Calculated properties

formula & space group & case & theory & remark & bond distance r_Ca–F (bond with the largest elongation, shear strain 17.5%) [Å] & bond distance r_Ca–F (bond with the largest elongation, shear strain 21%) [Å] & bond distance r_Ca–F (bond with the largest elongation, shear strain 24.5%) [Å] & bond distance r_Ca–F (bond with the largest elongation, shear strain 25.4%) [Å] & bond distance r_Ca–F (bond with the largest elongation, shear strain 26.2%) [Å] & bond distance r_Ca–F (bond with the largest elongation, shear strain 27.1%) [Å] \\
\hline
CaF$_2$ & Fm$\bar{3}$m, #225 & fluorite-type structure, in shear on (111) along [11-2], other stresses relaxed & DFT (r2SCAN) & past the first instability in r2SCAN & 2.530 & 2.587 & 2.671 & 2.703 & 2.730 & 2.757 \\